First-principles data

Formula	System	Theory	Remark	ΔG_ads (harmonic approximation, 200 °C, 10 Pa) [eV]	ΔG_ads (harmonic approximation, 300 °C, 10 Pa) [eV]	ΔG_ads (harmonic approximation, 400 °C, 10 Pa) [eV]
AlH2Cp adsorbed on Al/Cu-terminated η2-CuAl(001) (axes b < c < a)	-	rev-vdW-DF2	this method missed its lab check on binding energies	-0.79	-0.52	-0.25
CH3CCH on the (100) surface of rhodium	-	optB88-vdW//rev-vdW-DF2	the same calculation in rev-vdW-DF2 missed its lab check on binding energies	-1.89	-1.62	-1.36
Al(dmap)Cl2 adsorbed on Al/Cu-terminated θ-CuAl2(101)	dmap: 1-dimethylamino-2-propoxide	rev-vdW-DF2	this method missed its lab check on binding energies	-0.28	0.00	0.28
CH3CCH adsorbed on Al/Ru-terminated RuAl(110)	-	optB88-vdW//rev-vdW-DF2	the same calculation in rev-vdW-DF2 missed its lab check on binding energies	-1.58	-1.31	-1.04
NiCl2/NiAl(100) (Al-terminated)	-	RPBE//rev-vdW-DF2	the same calculation in rev-vdW-DF2 missed its lab check on binding energies	-3.13	-2.86	-2.60
C2H6 at Al-terminated ZrAl3(110) (D0₂₃ phase)	-	rev-vdW-DF2	this method missed its lab check on binding energies	0.71	0.89	1.07
CpH adsorbed on Ir(100)	-	RPBE//rev-vdW-DF2	the same calculation in rev-vdW-DF2 missed its lab check on binding energies	-0.18	0.12	0.41